Calculated properties

1. Ba₃CaMn₄O₁₂ (No. 164): PBEsol+U (remark: not the ground state) largest spin moment on one atom 2.874 μB